DFT results

DFT-HSE06 gives trigonal Eu2MgH6 in P-3m1 a formation energy of -0.5 eV/atom.
DFT-r2SCAN predicts that orthorhombic ReCoBe in Imma has a formation energy of -0.2 eV/atom.
DFT-r2SCAN predicts that monoclinic Zn2Ge2As3P in C2 has a formation energy of -0.2 eV/atom.
DFT-r2SCAN predicts that cubic ZrAgIn in F-43m has a formation energy of -0.2 eV/atom.
DFT-r2SCAN gives Li2SnS3 in C2/c a formation energy of -1.0 eV/atom.
DFT-r2SCAN gives hexagonal ZrMn6Sn6 in P6/mmm a formation energy of -0.1 eV/atom.
DFT-r2SCAN predicts that monoclinic Mg8Pt2Sn in C2/m has a formation energy of -0.5 eV/atom.
DFT-r2SCAN predicts that triclinic Cu4Mo5O17 in P-1 has a formation energy of -1.7 eV/atom.
DFT-r2SCAN gives Sc2Fe3Ga4 in Cmc21 a formation energy of -0.3 eV/atom.
r2SCAN+U predicts that orthorhombic NaDyTi2O6 in Imm2 has a formation energy of -3.3 eV/atom.
DFT-r2SCAN predicts that monoclinic BaSb2Se4 in P21/c has a formation energy of -0.9 eV/atom.
DFT-r2SCAN predicts that monoclinic Ag3ZrTe4 in Pm has a formation energy of -0.3 eV/atom.
DFT-r2SCAN gives V8MoCr2 in C2/m a formation energy of 0.0 eV/atom.
DFT-r2SCAN gives orthorhombic CsLuCdTe3 in Cmcm a formation energy of -1.2 eV/atom.
DFT-HSE06 gives trigonal CoAl2F9 in P-3m1 a formation energy of -3.2 eV/atom.
DFT-r2SCAN gives Li2Ni3Zn4 in P-3m1 a formation energy of -0.2 eV/atom.
r2SCAN+rVV10 predicts that CsK2Au3Sb2 in R-3m has a formation energy of -0.5 eV/atom.
DFT-r2SCAN predicts that rock-salt MgSe in Fm-3m has a formation energy of -1.5 eV/atom. Measurements on it find a formation enthalpy of -272 kJ/mol (NaCl type (B1), 298 K).
DFT-r2SCAN gives monoclinic Sr2Fe2Ge2N in C2/m a formation energy of -0.5 eV/atom.
DFT-r2SCAN predicts that cubic Pt3Si in Pm-3m has a formation energy of -0.3 eV/atom. Experimentally, Pt3Si (phase not stated) has a formation enthalpy of -211 kJ/mol, or -0.546 eV/atom (298 K).
r2SCAN+U+rVV10 gives scheelite-type EuMoO4 a formation energy of -2.7 eV/atom.
r2SCAN+U gives monoclinic BaSr4O5 in C2/m a formation energy of -3.0 eV/atom.
r2SCANh predicts that hexagonal ZrPdPb in P63/mmc has a formation energy of -0.5 eV/atom.
r2SCAN+rVV10 predicts that SrSiN2 in P21/c has a formation energy of -1.5 eV/atom.
DFT-r2SCAN predicts that monoclinic Rb2Mo3O10 in C2/c has a formation energy of -2.2 eV/atom.
r2SCAN+rVV10 gives CuC4H4O4·H2O in Pmn21 a formation energy of -0.7 eV/atom.
DFT-r2SCAN predicts that ReNi in P4/mmm has a formation energy of 0.1 eV/atom.
optB86b-vdW gives Ga4SnSb2Se in I-42m a formation energy of -0.2 eV/atom.
DFT-r2SCAN gives Ta5Ge3 in I4/mcm a formation energy of -0.4 eV/atom.
DFT-HSE06 predicts that O'3-NaNiO2 in C2/m has a formation energy of -1.3 eV/atom.
DFT-r2SCAN gives orthorhombic Nd2Co3Al9 in Cmcm a formation energy of -0.5 eV/atom.
optB86b-vdW gives BaSbAs2 in C2/m a formation energy of -0.7 eV/atom.